Computed values

Formula & Symmetry & Case & Theory & Remark & Ionisation energy [eV] \\
\hline
monoclinic TlMoOI$_4$ & C2, no. 5 & two-dimensional structure, layer count 2 & r²SCAN & not the ground state & 5.73 \\